GGA-PBEsol gives PtCu intermetallic (P-6m2) a bulk modulus of 228 GPa.